DFT results

r²SCAN predicts that Co7Ga (I4/mmm) (remark: doubtful; without LO-TO splitting) has a maximum zone-center phonon frequency (no LO-TO splitting) of 282 cm⁻¹.